Calculated properties

alpha-cristobalite SiO₂ (101) surface carrying 4.9 × 10¹⁴ single silanols/cm², band of the bend of OH bonded to Hf and Si (one mode per cell) at the reacting site before the step O-HfCl3* + H2 → O-HfHCl2* + HCl (earlier: HfCl4 binds at O-H and loses Cl as HCl), simulation cell of 1.6 nm² by HSE06-D3(BJ) (remark: such values missed their lab check in r2SCAN+rVV10) → harmonic wavenumber 1129 cm^-1
hydroxylated (1̄11) face of monoclinic-phase HfO₂ with singly coordinated OH at 2.3 nm⁻² and bridging OH at 2.3 nm⁻², band of the rock of CH3 bonded to S (2 modes per cell) at the reacting site after the step OH* + MeSO3H → O3SMe* + H2O, simulation cell of 1.3 nm² by rev-vdW-DF2 (remark: such values missed their lab check in r2SCAN+rVV10; the product may have lower forms) → intensity-weighted mean harmonic frequency 947 cm^-1
β-Si₃N₄(0001) surface terminated with 6.0 OH and 6.0 NH per nm², band of the antisymmetric deformation of CH3 bonded to Si (6 modes per cell) at the reacting site after the step O-H* + SiMe3(NMe2) → O-SiMe3* + HNMe2, simulation cell of 1.5 nm² by r²SCAN+rVV10 (remark: such values missed their lab check in r2SCAN+rVV10; the product may have lower forms) → intensity-weighted mean harmonic frequency 1455 cm^-1, harmonic band position after H → D exchange 1050 cm^-1
pristine Ru(0001) slab, gain peak (mostly the rock of CH3 bonded to N) in the infrared difference spectrum (after less before, reacting groups only, field normal to the surface, 20 cm-1 line width) of the step Ta(NMe2)5 → Ta(NMe2)4* + NMe2*, simulation cell of 1.0 nm² by r²SCAN+rVV10 (remark: such values missed their lab check in r2SCAN+rVV10; the product may have lower forms) → harmonic wavenumber 1256 cm^-1
amorphous InGaZnO₄ with 6.9 OH/nm², band of the bend of OH bonded to Ga (mixed with the bend of OH bonded to two Zn; one mode per cell) at the reacting site after the step O-H* + O-ZnEt* → (O)2Zn* + C2H6 (earlier: ZnEt2 binds at O-H and loses Et as C2H6), simulation cell of 1.2 nm² by PBEsol (remark: such values missed their lab check in r2SCAN+rVV10; one small patch, and a learned potential made the glass; the product may have lower forms) → harmonic wavenumber 824 cm^-1
ZnO, copper–lithium defect pair (Cu_Zn–Liᵢ), charge +1, C1 symmetry, local vibrational mode: the highest of 2, mainly a stretch of O-Li by PBEsol at r²SCAN's lattice (remark: its lab check passed, but had no case like this; may lie within the host's longitudinal optical band) → harmonic wavenumber 595 cm^-1
Si(001)-(2×1):H surface (termination intact outside the sites involved), band of the rock of GeH2 bonded to two Ge (mixed with the rock of GeH3 bonded to Ge; one mode per cell) at the reacting site after the step Ge2H6(g) → Ge2H5* + H* (at the two atoms of one dimer (bare Ge and bare Ge)), simulation cell of 2.4 nm² by PBEsol (remark: the product may have lower forms) → harmonic wavenumber 304 cm^-1
monoclinic ZrO₂ in P2₁/c, substitutional silicon impurity at the zirconium site, charge -1, C1 symmetry, local vibrational mode: the 2nd highest of 2, mainly a stretch of O-Si by HSE06 at r²SCAN's lattice (remark: its lab check passed, but had no case like this; may lie within the host's longitudinal optical band) → harmonic wavenumber 859 cm^-1